Simulation summary

WC run on Ba2HgBi2 in No. 72 finished: electronic density of states near the Fermi level (within about 0.4 eV) = 0.262 states/eV per atom
PBE run on Ge3Si3N8 in C2, Ga substituting for Si (site 2 of 2), 1 in 6 finished: total spin moment ms of the cell = 1 Bohr magnetons, largest atomic spin magnetic moment = 0.072 Bohr magnetons
LDA run on TaNbSe8 (1 1 0) in No. 89, slab thickness = 8.3 Å finished: calculated electronic band gap = 0.00 eV
PBEsol+D3(BJ) run on CsRbTl2BrCl5 in Imm2 finished: volume = 33.4 Å³/atom